Computed values

Crystal, Symmetry, Case, Functional, Electron affinity [eV]
monoclinic CsC2N5, No. 15, "(001) face, 6.0 Å thick film", DFT-HSE06, 1.37
monoclinic indium aluminum telluride (InAlTe3), No. 9, "(010) face, 12.9 Å thick film", DFT-r2SCAN, 4.19
K4ThO4, C2/m, "(010) surface, 7.5 Å film", DFT-r2SCAN, 1.08
trigonal lithium palladium iodide (Li2PdI6), No. 162, "two-dimensional structure, 1 ML", rev-vdW-DF2, 5.42
monoclinic LiPoO2Br, No. 11, "(001) face, 21.5 Å thick film", DFT-r2SCAN, 3.90
tetragonal magnesium beryllium tin arsenide (MgBeSn2As4), No. 82, "(100) face, 8.7 Å thick film", DFT-PBEsol, 4.00
MgHgZn2Te4, P3m1, "(11-20) surface, 6.6 Å film", DFT-HSE06, 3.32
tetragonal B2NP, No. 115, "(100) face, 7.2 Å thick film", HISS, 4.32
double perovskite La2ZnPtO6, -, "(010) face, 11.4 Å thick film", HISS, 4.15
monoclinic GaBNP, No. 12, "two-dimensional structure, N = 2 layers", HSE06+D3, 3.65
tetragonal cesium mercury fluoride (Cs2HgF4), No. 139, "(001) face, 21.4 Å thick film", DFT (LDA), 3.17
monoclinic Cd4ZnS3Se2, No. 8, "(010) face, 4.1 Å thick film", vdW-DF-cx, 3.56
orthorhombic indium gallium aluminum phosphide (InGa3AlP5), No. 44, "(100) face, 5.9 Å thick film", DFT-HSE06, 4.87
InGaAlAs3, P3m1, "(11-20) surface, 10.3 Å film", PBEsol+D3(BJ), 4.12